DFT results

When a (0 0 1)-oriented SnMgSi2O6 surface [C2/c] (10.3-Å-thick slab) is calculated with rev-vdW-DF2, the ionization potential is 5.89 eV. When the (010) surface of BaHOBr [Pnma] (4.3 Å film) is calculated with r²SCAN, the ionization potential is 6.71 eV. When a (0 1 0)-oriented SnBaS3 surface [Pnma] (5.9-Å-thick slab) is calculated with r²SCAN, the ionization potential is 5.82 eV. We ran GGA-PBEsol on the (11-20) surface of OsTlO3 [R-3] (10.9 Å film) and found that its ionization potential is 4.19 eV. When a (0 0 1)-oriented RuPS surface [P2_1/c] (5.4-Å-thick slab) is calculated with HISS, the ionization potential is 5.51 eV. When a (110) film of RbScO2 (about 10 Å thick (on the ordered crystal's own axes), with K for the outermost Rb) is calculated with HISS, the ionization potential is 5.90 eV. We ran LAK on a (0 0 1)-oriented CuMgP surface [P4/nmm] (18.3-Å-thick slab) and found that its ionization potential is 3.06 eV. When the (010) surface of SrHOBr [C2/m] (8.5 Å film) is calculated with GGA-PBEsol, the ionization potential is 5.93 eV.